Computed values

## aqueous [Au(CH4N2S)2]⁺, linear, singlet, ligand bound by 2 S; ligand, in any protonation state: thiourea
ωB97M-V/SMD//B3LYP-D4 with no outer waters results
Au–S(ligand) Wiberg bond index: 0.46